| crystal | symmetry | theory | remark | E_mix (ref. RuZn6 and RuCd6, both Fm-3m) [meV/atom] |
|---|---|---|---|---|
| Cd5 Ru1 Zn1 | Immm | PET-OMat-S (machine-learned potential) | doubtful: the cell and its end members may not have kept one structure | 36.57 |
| Cd3 Ru1 Zn3 | C2/m | LDA | doubtful: it includes the strain energy of another functional's geometry | 78.79 |